First-principles data

formula & case & functional & remark & result \\
\hline
OH* → H* + O* on Mo(110) & - & r²SCAN+rVV10//rev-vdW-DF2 & the same calculation in rev-vdW-DF2 missed its lab check & activation barrier from the adsorbed reactant 0.69 eV \\
the reaction Ru(acac)2(CO)2* → Ru(acac)2(CO)* + CO* on Ru(0001) precovered with 5.0 H per nm² & 1.59 nm² cell, acac: acetylacetonate & rev-vdW-DF2 & this method missed its lab check on clean surfaces' barriers; the search may have missed a lower arrangement of the layer & activation barrier from the adsorbed reactant 0.08 eV; energy of the transition state less that on the clean surface, both relative to the gas 0.17 eV \\
the reaction cyclo[CCH(O)CH2CH2CCHCH2CH2]* → cyclo[CCH(O)CH2CH2CCHCH2CH]* + H* on Rh(111) & - & rev-vdW-DF2 & this method missed its lab check & activation barrier from the adsorbed reactant 0.27 eV \\
WO$_{2}$F(ads) → WOF(ads) + O(ads) on the W(110) surface & - & RPBE//rev-vdW-DF2 & - & activation barrier from the adsorbed reactant 0.03 eV \\
CH$_{2}$CNCH(ads) → CHCNCH(ads) + H(ads) on the Ir(111) surface & - & RPBE//rev-vdW-DF2 & - & activation barrier from the adsorbed reactant 0.47 eV \\
ring opening of adsorbed cyclo[C(C)CCHCHCH] to adsorbed CCHCHCHCC on the mixed Al/Sc-terminated Al$_{3}$Sc(111) surface & - & RPBE//rev-vdW-DF2 & - & activation barrier from the adsorbed reactant 0.51 eV \\
Co(CH$_{2}$CHCH$_{2}$)(CO)$_{2}$* fragmentation step giving Co(CH$_{2}$CHCH$_{2}$)(CO)* + CO* on a CoSi(100) slab with an Co/Si mixed termination & - & RPBE//rev-vdW-DF2 & the barrier may be too low, as DFT didn't follow the whole path & activation barrier from the adsorbed reactant 0.13 eV \\
the reaction BN* → B* + N* on Al-terminated γ-TiAl(110) & - & r²SCAN+rVV10//rev-vdW-DF2 & the same calculation in rev-vdW-DF2 missed its lab check; the slab's lower magnetic state isn't used & activation barrier from the adsorbed reactant 0.92 eV \\